First-principles data

compound & system & theory & e²qQ/h for ⁶⁹Ga [MHz] & asymmetry parameter η & spin density integrated over the atom's Voronoi cell [electrons] & site-projected net spin of s character (PAW sphere) [electrons] & p-orbital spin population in the atom's PAW sphere [electrons] & d-orbital spin population in the atom's PAW sphere [electrons] \\
\hline
GaN & N-site Ge, charge 0, spin 1/2, about C1 symmetry, nucleus: Ga with 3 N at 1.91 to 1.93 Å and 1 Ge at 2.33 Å, 2.33 Å from the atom with the most spin & hybrid DFT (HSE06) & 34.6 & 0.18 & 0.160 & 0.014 & 0.093 & 0.021 \\